Calculated properties

Calculations on MgZnO2 (space group Cm) with mBJ yield an effective mass of electrons of 0.40 mₑ.

With LDA, we obtain for BiSbSTe2 (space group R3m) an effective mass of electrons of 0.25 mₑ.

Calculations on CsMgI3 (space group P63/mmc) with PBEsol yield an effective mass of electrons of 0.47 mₑ.

With r2SCAN, we obtain for Mg3ScGaO6 (space group R3m) (+1.5% shear strain between [1-100] and [0001]) an effective mass of electrons of 0.51 mₑ.

Calculations on Na4Br3Cl (space group Pm-3m) (on the lattice of Ag4Br3Cl) with PBE yield an effective mass of electrons of 0.33 mₑ.

With r2SCAN, we obtain for Li4TiCO6 (space group C2) (-3% biaxial strain in the (001) plane, other dimensions held) (remark: doubtful) an effective mass of electrons of 6.68 mₑ.

With PBEsol, we obtain for W2Mo2S7Se (space group P3m1) (+2% biaxial strain in the (0001) plane) (remark: doubtful: the gap is so narrow that the bands may be inverted) an effective mass of electrons of 0.57 mₑ.

Calculations on B-Ta2O5 (space group C2/c) (+0.75% biaxial strain in the (010) plane) with r2SCAN (remark: doubtful) yield an effective mass of electrons of 2.39 mₑ.

With LDA, we obtain for In2GaAlO6 (space group P-6m2) an effective mass of electrons of 0.25 mₑ.

With SCAN, we obtain for CaCO3 (space group Ama2) (+2% biaxial strain in the (001) plane) an effective mass of electrons of 0.66 mₑ.

With MS2, we obtain for SnSiO4 (space group P63mc) an effective mass of electrons of 0.48 mₑ.

With LDA, we obtain for InAl4GaN6 (space group P3m1) (+2% biaxial strain in the (10-10) plane) an effective mass of electrons of 0.31 mₑ.

With PBE, we obtain for H4MnO2BrCl (space group Cm) (remark: doubtful) an effective mass of electrons of 2.57 mₑ.

With r2SCAN, we obtain for polar orthorhombic ZrO2 (+2% biaxial strain in the (001) plane, other dimensions held) (remark: doubtful) an effective mass of electrons of 2.28 mₑ.

Calculations on Sc5In2N7 (space group C2/m) with r2SCAN yield an effective mass of electrons of 0.42 mₑ.

Calculations on ScTaO4 (space group I41md) with r2SCAN yield an effective mass of electrons of 0.97 mₑ.

With LDA, we obtain for LuTaO4 (space group I-4m2) (remark: doubtful) an effective mass of electrons of 0.47 mₑ.

Calculations on beta-quartz SiO2 with r2SCAN yield an effective mass of electrons of 0.52 mₑ. Experimentally, SiO2 (amorphous) has an electron mass of 0.5 m_e (film, tunnelling effective mass, thermally grown thin oxide, Fowler-Nordheim tunnelling).

Calculations on Rb2GeSe3 (space group C2/m) (-2.4% uniaxial strain along [001]) with PBE yield an effective mass of electrons of 1.02 mₑ.

With PBEsol, we obtain for bridgmanite (MgSiO3) (space group Pnma) (-0.75% uniaxial strain along [100]) an effective mass of electrons of 0.43 mₑ.

With LDA, we obtain for CsF (space group Fm-3m) (on the lattice of TlF) an effective mass of electrons of 0.51 mₑ.

Calculations on Hf3ZrO8 (space group Amm2) (-0.8% uniaxial strain along [010]) with PBE yield an effective mass of electrons of 0.90 mₑ.

Calculations on HfSnW2N4O4 (space group Cm) with PBE yield an effective mass of electrons of 1.07 mₑ.

With PBEsol, we obtain for PbSnO3 (space group C2/m) an effective mass of electrons of 0.35 mₑ.

With PBE, we obtain for CsPbBr3 (space group Amm2) an effective mass of electrons of 0.23 mₑ.

With MS2, we obtain for BaSrHf2O6 (space group P4/mmm) (+1.6% biaxial strain in the (110) plane) an effective mass of electrons of 0.48 mₑ.

With r2SCAN, we obtain for Cd3InAlO6 (space group R3m) (on the lattice of Zn3InAlO6) an effective mass of electrons of 0.21 mₑ.

Calculations on GeSi2 (space group P-3m1) (+2% biaxial strain in the (0001) plane, other dimensions held) with GFN1-xTB (tight binding) yield an effective mass of electrons of 0.32 mₑ.

With PBE, we obtain for CsO3Br (space group R3m) an effective mass of electrons of 1.04 mₑ.

With r2SCAN, we obtain for Mg2ZnO3 (space group P3m1) an effective mass of electrons of 0.33 mₑ.

With PBE+U, we obtain for TiO2 (space group Fd-3m) (+1.2% biaxial strain in the (001) plane) an effective mass of electrons of 1.15 mₑ. Experiment gives unstrained TiO2 (anatase, I41/amd) an electron mass of 1 m_e (approximate).

Calculations on Ag8O3S (space group P-42m) with PBEsol (remark: doubtful: the gap is so narrow that the bands may be inverted) yield an effective mass of electrons of 0.45 mₑ.